Simulation summary

compound	space group	functional	remark	total (electronic + ionic) dielectric constant
Cu₂InAlO₄	#12	DFT (PBEsol)	doubtful	9.3
CdMg2ZnO4	Pm	DFT (PBEsol)	-	7.9